Simulation summary

When the (010) surface of monoclinic ScHfAu<sub>4</sub> (space group C2/m) (8.8 Å slab) is calculated with DFT (PBEsol), the surface energy is 2.02 J m⁻².
We ran DFT (PBEsol) on Ga<sub>Si</sub> (next to 3 Fe) in monoclinic Zr<sub>3</sub>FeSi<sub>3</sub> (space group C2/m) (1/18 substitution) and found that its a is 9.857 Å, its b is 3.840 Å, its c is 12.82 Å, its ⟨d⟩ from the doped site to its 3 NNs is 2.342 Å and its volumetric strain based on volume per atom is 0.443 %.
When neutral V<sub>B</sub> (site 1 of 2) in trigonal ordered In<sub>0.5</sub>Al<sub>1.5</sub>BP<sub>3</sub> (space group P3m1) (36 atoms/cell) is calculated with r2SCAN meta-GGA (remark: doubtful: the moment doesn't fit the electron count, so bands are partly filled on this k-mesh), the total spin moment m<sub>s</sub> of the cell is 1.375 μ_B and the maximum site-projected spin moment is 0.191 μ_B.
When a neutral In vacancy (site 2 of 2) in Sc2In3GaN6 (space group C2/m) (36-atom cell) is calculated with rMS-RPBEl, the total spin moment m<sub>s</sub> of the cell is 3 μ_B and the maximum site-projected spin moment is 0.251 μ_B.
We ran Stillinger-Weber (force field) on monoclinic HgZn<sub>2</sub>S<sub>3</sub> (space group P2<sub>1</sub>) and found that its lowest optical-branch frequency at the BZ center (negative for an imaginary mode) is 52.87 cm⁻¹.
When orthorhombic Y<sub>2</sub>Al<sub>3</sub> (space group Cmcm) is calculated with HSE06 hybrid DFT (remark: doubtful: it includes the strain energy of another functional's geometry), the formation energy is -0.54 eV per atom.
When neutral V<sub>As</sub> (site 3 of 4) in monoclinic Te<sub>3</sub>As<sub>4</sub> (space group C2/m) (42 atoms/cell) is calculated with r2SCAN+D3(BJ), the average DOS within approximately ±0.4 eV of the Fermi level is 0.266 states/eV per atom.
We ran HSE06 hybrid DFT on neutral P<sub>Al</sub> (site 1 of 2) in triclinic Ga<sub>4</sub>Al<sub>2</sub>PAs<sub>5</sub> (space group P1) (vs. pure elements, 24 atoms/cell) (remark: doubtful: it includes the strain energy of another functional's geometry) and found that its E<sub>form</sub> is 3.38 eV.